Simulation summary

AgRhS2 in R-3m, rhombohedral
functional: MACE-MPA-0 (machine-learned potential)
volume: 20.1 Å³ per atom

Ge2In2STe4 in P-3m1, trigonal
functional: rVV10
remark: without LO-TO splitting
highest zone-center phonon frequency: 178 cm⁻¹

Zn2GeTe4 in I-42m, +1.5% uniaxial strain along [100], other dimensions held
functional: HSE06
lowest optical phonon at the zone centre (negative if imaginary): 54.66 cm⁻¹

ZrPtSe2Te2 in P3m1, trigonal, uniaxial strain ∥ [11-20]: +1.5%, transverse dimensions constant
functional: LDA
density of states within about 0.2 eV of the Fermi level: 0.234 states/eV per atom

ThSe2Cl2 in C2/m, +1.5% biaxial strain in the (001) plane
functional: r2SCAN+D3(BJ)
longest distance from Cl to its first shell of neighbours: 2.838 Å
strain normal to the (001) plane: -1.132 %

TiSi3O8 in Cmmm, orthorhombic
functional: r2SCAN
elastic Debye temperature: 1071 K

NiSn4 in I4/mmm, tetragonal, -1.2% biaxial strain parallel to (001)
functional: r2SCAN
strain normal to the (001) plane: 0.504 %

Sr4Au4AsP3 in Imm2, orthorhombic
functional: r2SCAN
hole mass (harmonic mean over directions): 0.131 m_e

Cs2Sb2STe2Se in P1, triclinic
functional: r2SCAN
remark: without LO-TO splitting
highest zone-center phonon frequency: 337 cm⁻¹

YTa3Al8 in R3m, rhombohedral
functional: PBEsol
volume: 16.5 Å³ per atom

GaBiIn2S6 in Cm
functional: r2SCAN+D3(BJ)
computed band gap: 1.68 eV

ScInS2 in R3m, rhombohedral
functional: r2SCAN
computed band gap: 0.51 eV